Calculations on Si-Cl acid hydrolysis of Si(SiH3)3-Cl with H3O⁺ (halogen-etched Si cluster model, aqueous) (2 extra explicit H2O, [etchant] = 1 M, associative pathway) with r²SCAN-D4/SMD//B3LYP-D4 (remark: this method missed its lab check; no saddle was found, so a constrained structure stands in for it; probably too high, as the hydronium must stay beside the bond) yield a Gibbs energy of the first transition state relative to the separated reactants (Si-O forms, 25 °C) of 82.4 kJ/mol and a Gibbs energy of the second transition state relative to the separated reactants (Si-Cl breaks and H transfer, 25 °C) of 79.6 kJ/mol.
Calculations on the reaction Si-C + HCl → Si-Cl + H-C of one molecule with one Si-C bond in a-SiOCN (11 at.% H, Si40O40N18C10H14 supercell) (at a representative 1.88 Å bond, Si site with 2 O, 1 N and 1 C, departing C bonded to 4 Si at 105°, 111° and 122° to the bond) with r²SCAN+rVV10 (remark: not checked against measurements; the glass is a bond-switching model) yield an energy of the molecule beside the bond before it reacts (relative to the free gas and the empty glass) of -0.47 eV.
Calculations on MgCp2 adsorbed on bare InP(110) (intact molecule, surface coverage 0.68 nm^-2) with r²SCAN+rVV10 (remark: this method missed its lab check; partly dissociated, with a bond stretched by over 18%) yield an adsorption energy (negative if bound) of -1.19 eV.
With transition-state theory with Eckart tunneling on ωB97M-V//ωB97X-D3(BJ), we obtain for the gas-phase ligand exchange SiHCl3 + In(CH3)3 → SiHCl2CH3 + In(CH3)2Cl (remark: not checked against measurements) a log10 of the reaction probability per collision (100 °C, high-pressure limit) of -17.4, a log10 of the reaction probability per collision (200 °C, high-pressure limit) of -15.1, a log10 of the reaction probability per collision (300 °C, high-pressure limit) of -13.5 and a log10 of the reaction probability per collision (400 °C, high-pressure limit) of -12.4.
Calculations on the etch step *In + *OH + HCl(g) → *In-Cl + H2O(g) (HCl turning OH into H2O, with its Cl going to In; once the site has reacted with 1 HCl) on bare amorphous InGaZnO4 surface (1.16 nm² surface cell) with r²SCAN+rVV10 (remark: one patch of a glass that a learned potential made; the path doesn't form the gaseous product; the reference surface relaxed to a lower form) yield a zero-point correction to the activation barrier (from the adsorbed state) of -0.06 eV and a zero-point correction to the transition-state energy (relative to the separated reactants) of -0.02 eV.
With LAK ΔSCF on r²SCAN geometries, we obtain for an In atom (neighbours O at 2.13, 2.16, 2.18, 2.19, 2.26 and 2.26 Å; nearest metal Zn at 2.86 Å; 2.67 Å from the defect) at interstitial H (charge +1; as a hydroxyl; nearest metals Ga at 2.6 Å, Zn at 2.6 Å, In at 2.7 Å, In at 2.7 Å and In at 2.7 Å) in amorphous In-Ga-Zn-O (In:Ga:Zn = 2:3:1) (remark: not checked against measurements; a learned potential made the glass; the structure isn't a minimum in HSE06; includes a lasting rearrangement of the glass; without the cell's charged background, about 0.2 eV higher per unit of positive charge) a core-level In 3d binding-energy shift (relative to its element's mean in the defect-free film) of 0.04 eV.
With r²SCAN, we obtain for an extra Sb atom in hydrogenated amorphous silicon carbide (SiC:H) with 42% H (charge 0, mean over cells' lowest sites) (remark: this method missed its lab check; the glass is a bond-switching model) a distance from Sb to its nearest atom of 2.03 Å.
With RPBE + harmonic transition-state theory on rescaled rev-vdW-DF2 geometries and vibrations, we obtain for O diffusion in Ir toward the stepped (211) surface (11 O adatoms per cell (15.1 nm⁻²), the most weakly bound one resurfacing from its preferred site at most 2.15 Å deep to its preferred surface site while the rest remain adsorbed) (remark: not checked against measurements) a log10 of the rate constant in s⁻¹ (200 °C) of -12.1, a log10 of the rate constant in s⁻¹ (300 °C) of -7.7 and a log10 of the rate constant in s⁻¹ (400 °C) of -4.6.
Calculations on Sc single atom + V_S(top) + V_S(bottom), nearest pair, in free-standing 1T-HfS2 monolayer with RPBE on r²SCAN+rVV10 geometries (remark: the same calculation in r2SCAN+rVV10 missed its lab check; a site away from the opening is lower) yield a binding energy (at its deepest site, against the free atom, positive if bound) of 4.03 eV and an energy relative to an adatom on the pristine sheet (at its deepest site) of -0.22 eV.
Calculations on a Ga atom (bonded to 3 N at 1.87 to 1.89 Å; 6.6 Å from the defect's centre; 1.0 Å into the GaN from the interface at the Ga face (0001) of GaN) at an O vacancy with added H (charge +3; 1.6 Å into the amorphous SiO2 from the interface at the Ga face (0001) of GaN) in a stack of SiO2 on the polar faces of GaN with HSE06 ΔSCF (remark: atoms' shifts narrowly missed their lab check; one small model of the interface; atoms move off their sites; the passivant doesn't stay bonded at the defect) yield a core-level Ga 2p binding-energy shift (relative to the same atom without the defect) of 1.21 eV.
With r²SCAN on HSE06 geometries, we obtain for the Al–Sc complex (AlHf–ScHf) in m-HfO2 (charge -1, spin 1/2, about C1 symmetry, nucleus: Sc with 7 O at 2.04 to 2.76 Å, part of the defect, 2.76 Å from the atom with the most spin) (remark: transition-metal guests' couplings missed their lab check; this charge is never the stable one) an isotropic ⁴⁵Sc hyperfine coupling a of 2.90 MHz and an axial ⁴⁵Sc hyperfine coupling b (A∥ = a + 2b) of 2.19 MHz.
Calculations on an O atom (bonded to 4 Zn; 3.98 Å from the defect) at interstitial H (charge -1; as H on metal; nearest metals Zn at 1.7 Å, Zn at 1.8 Å, Zn at 2.2 Å, Zn at 2.7 Å and Zn at 2.7 Å) in indium zinc oxide (amorphous, 1 In per 5 Zn) with HSE06 on r²SCAN geometries (remark: such values missed their lab check; a learned potential made the glass; usually not the lowest form at this charge) yield a quadrupole coupling C_Q of ¹⁷O of -2.08 MHz.
Calculations on the gas-phase dissociative ionization e⁻ + SiH(NMe2)3 → SiH(NMe2)2⁺ + NMe2 + 2 e⁻ with CCSD(T)//ωB97X-D3(BJ) (remark: not checked against measurements) yield a thermochemical threshold energy at 0 K of 9.57 eV.
With r²SCAN-D4/SMD//B3LYP-D4, we obtain for the hydrolysis of the Si-Si bond in Si(SiH3)(OH)2-SiH3 (a cluster model of silicon) in aqueous solution (+6 explicit H2O, pure H2O, associative) (remark: this method missed its lab check; in ωB97M-V/SMD it lies below a neighboring minimum, so is no barrier from that side) a Gibbs energy of the first transition state relative to the separated reactants (Si-O forms and H transfer, 25 °C) of 55.6 kJ/mol.
Calculations on Pd 4-atom cluster supported on TiN(111) with a complete F layer occupying the next layer of N sites (lowest-lying isomer found, unreacted with the support) with r²SCAN+rVV10 (remark: this method missed its lab check; rests on an intact structure that is metastable against reacting with the surface; this method wrongly makes the bulk metal magnetic; an idealized termination) yield an energy per atom relative to the bulk metal of 2.33 eV.
Calculations on Pd diffusion in bulk Rh with RPBE (remark: the same calculation in r2SCAN missed its lab check) yield a migration barrier of the pair of substitutional Pd and a vacancy on Rh sites of 1.72 eV.
Calculations on a Br interstitial (Br(i)) in intermetallic OsAl (space group Pm-3m) (energetically preferred site, Br with 2 Al and 4 Os neighbors, HBr as the Br source, H2 released) with r²SCAN+rVV10 on rescaled r²SCAN geometries (remark: not checked against measurements; the small cell strains the interstitial, raising its energy) yield a solution energy (without zero-point energy) of 8.69 eV and a solution energy (with zero-point energy from r2SCAN) of 8.71 eV.
With r²SCAN ΔSCF on r²SCAN+rVV10 geometries, we obtain for a C atom (in C4H10AlO; bonded to 3 H and Al) of the adsorbed product of the step O-H* + AlMe2(OiPr) → O-AlMe(OiPr)* + CH4 on amorphous Ta2O5 with 4.7 OH per nm² (coverage 0.79 per nm²) (remark: not checked against measurements; one small patch, and a learned potential made the glass; the surface is metastable, as it has a lower form; the product may have lower forms) a core-level C 1s binding-energy shift (relative to C bonded to 3 H and Al in gaseous AlMe2(OiPr)) of -1.65 eV, an initial-state part of the C 1s shift (relative to C bonded to 3 H and Al in gaseous AlMe2(OiPr)) of -0.61 eV and a final-state (screening) part of the C 1s shift (relative to C bonded to 3 H and Al in gaseous AlMe2(OiPr)) of -1.04 eV.
With rev-vdW-DF2, we obtain for enol-form Hacac on the clean Ru(10-10) surface (intact molecule, surface coverage 1.09 nm^-2) (remark: the same calculation in r2SCAN+rVV10 missed its lab check) an adsorption energy (negative if bound) of -2.17 eV.
With r²SCAN+rVV10, we obtain for a single Co adatom on Cu(100) with Ru in a quarter of its top layer (remark: this method missed its lab check on metal adatoms; the slab's magnetism may be an artefact; the added element's arrangement is assumed) an adsorption energy from the free atom (negative if bound) of -3.829 eV.
With HSE06-D3(BJ)//r²SCAN+rVV10, we obtain for the reaction Si3H8(g) → Si3H7* + H* (dissociative adsorption) at neighbouring atoms of two dimers in one row (bare Si and bare Si) on otherwise hydrogen-terminated Si(001) 2x1 surface (2.36 nm² surface cell) (remark: r2SCAN+rVV10 missed its lab check on barriers) an activation barrier (from the adsorbed state) of 0.19 eV, a transition-state energy (relative to the separated reactants) of -0.70 eV, a reverse barrier of 2.20 eV and an overall barrier (largest rise from any state to a later one) of 0.19 eV.
With PBE0-D3(BJ)/SMD//B3LYP-D4, we obtain for the aqueous reaction Si(NHSiH3)2(NH2)-NHSiH3 + HF2⁻ (Si–N scission, SiN_x cluster model) (3 extra explicit H2O, [etchant] = 1 M, associative pathway) (remark: this method missed its lab check; in ωB97M-V/SMD it lies below a neighboring minimum, so is no barrier from that side) a Gibbs energy of the second transition state relative to the separated reactants (2 H transfers, 25 °C) of 41.7 kJ/mol.
Calculations on a Gd dopant on a Ga site (GdGa) in monoclinic Ga2O3 (1 × 10²⁰ charge-neutral defects per cm³ on octahedral gallium sites) with PBEsol (partly with r²SCAN force constants) + T-matrix and Boltzmann transport (remark: the same calculation in r2SCAN missed its lab check; the longest shear waves are probably too slow) yield a mean phonon-defect scattering rate from the force-constant change alone (1 THz) of 0.64 ns⁻¹.
With G0W0@ωB97X-D3(BJ)//ωB97X-D3(BJ), we obtain for gaseous Ge(OH)(dmap) (name: (1-dimethylamino-2-propoxo)(hydroxo)germanium) (remark: not checked against measurements) a binding energy of occupied level 23 (counted from the highest, with levels of like energy grouped) of 30.2 eV.
With HISS, we obtain for an O monovacancy close to the am-Al2O3/beta-Ga2O3(-201) heterointerface (6.0 Å from interface 1 on the β-Ga2O3 side, 4-fold Ga-coordinated site) (remark: one site in one model; shallow levels aren't counted) a stable charge with the Fermi level at the VBM of β-Ga2O3 of 2 e and a stable charge with the Fermi level at the CBM of β-Ga2O3 of 0.00 e.
Calculations on SiH3CH3 on Si-terminated TaSi2(10-12) with 9.2 Cl atoms per nm² preadsorbed (surface cell area 1.53 nm²) with rev-vdW-DF2 (remark: this method missed its lab check on clean surfaces; the surface itself rearranges; the layer has a lower arrangement that the search missed; may include a further rebuilding of the surface; the layer is metastable) yield an adsorption energy (negative if bound) of -0.26 eV.
With PW6B95-D3(BJ)//ωB97X-D3(BJ), we obtain for the gas-phase protolysis RuCl3F + HF → RuCl2F2 + HCl (remark: the same calculation in ωB97M-V missed its lab check on activation energies; the saddle lies below the separated products; a ground state's spin is unsure) an activation enthalpy at 298 K (from separated reactants, quintet path) of 34.7 kJ/mol.
Calculations on gaseous Ti(NMe2)3(OSiH3) (name: tris(dimethylamido)(siloxo)titanium) with binary-encounter-Bethe (BEB) theory on Hartree-Fock orbitals with an ωB97M-V threshold (remark: not checked against measurements) yield an electron-impact ionization rate coefficient (Maxwellian electrons, kT = 2 eV) of 1.1e-15 m³/s, an electron-impact ionization rate coefficient (Maxwellian electrons, kT = 3 eV) of 7.2e-15 m³/s, an electron-impact ionization rate coefficient (Maxwellian electrons, kT = 5 eV) of 4.2e-14 m³/s and an electron-impact ionization rate coefficient (Maxwellian electrons, kT = 10 eV) of 2.2e-13 m³/s.
With PBEsol ΔSCF on r²SCAN geometries, we obtain for As on N's site next to interstitial Li in wurtzite GaN (space group P63mc) (charge +1, atom: Li with 3 N at 1.98 to 2.00 Å, 6 Ga at 2.35 to 2.45 Å and 1 As at 2.56 Å, part of the defect) (remark: such values missed their lab check, which had only other elements) a core-level Li 1s binding-energy shift (relative to Li on Ga's site at charge -2) of 3.59 eV.
Calculations on the sublimation Hf2(C7H17N2O)2(OEt)6(s) → Hf2(C7H17N2O)2(OEt)6(g) (C7H17N2O has SMILES CN(C)CC([O-])CN(C)C) (ordered model of a disordered molecular solid, space group P-1, 2 formula units in the primitive cell, assumed isostructural with the titanium analog) with r²SCAN+rVV10//rev-vdW-DF2 (remark: the same calculation in rev-vdW-DF2 missed its lab check on differences between like compounds) yield a static sublimation energy (no vibrations) of 205.6 kJ/mol and a sublimation enthalpy at 298 K (estimated as the static energy minus 2RT) of 200.7 kJ/mol.
With harmonic transition-state theory on RPBE//rev-vdW-DF2, we obtain for the loss of one H atom from adsorbed H2O to the Mo(110) surface, leaving OH* and H*, at a chlorine precoverage of 5.3 atoms per nm² (surface cell area 1.12 nm²) a log10 of the forward rate constant in s⁻¹ (200 °C) of 5.1, a log10 of the forward rate constant in s⁻¹ (300 °C) of 6.5, a log10 of the forward rate constant in s⁻¹ (400 °C) of 7.4 and a log10 of the backward rate constant in s⁻¹ (300 °C, per site at unit coverages) of -1.5.
With HSE06, we obtain for interstitial O near the interface of amorphous HfO2 on amorphous Al2O3 (0.9 Å into the amorphous Al2O3 from interface 2, bonded to 2 O at charge +2, bonded to 2 Al + 2 Hf at charge -2) (remark: one site in one model; the defect moves or rebonds away from this site; not converged with the cell's size; this method missed its lab check) a transition level above valence band of amorphous HfO2 (0/-2) of 1.66 eV, a transition level below conduction band of amorphous HfO2 (0/-2) of 3.90 eV, a transition level above valence band of amorphous Al2O3 (0/-2) of 1.45 eV and a transition level below conduction band of amorphous Al2O3 (0/-2) of 3.99 eV.